Task: estimate the HSE06 on r2SCAN geometries result for an O atom (bonded to 1 In, 1 Ga and 1 Zn; 3.34 Å from the defect) at an O vacancy (charge +2; the missing O was bonded to 1 In, 1 Ga and 2 Zn; nearest metals In at 2.2 Å, Ga at 2.4 Å, Zn at 2.4 Å, Zn at 2.5 Å and In at 3.6 Å) in a-InGaZnO4 obtained at a quenching rate of 270 K ps⁻¹ (remark: such values missed their lab check; a learned potential made the glass).
Answer: ¹⁷O QCC (C_Q) 5.63 MHz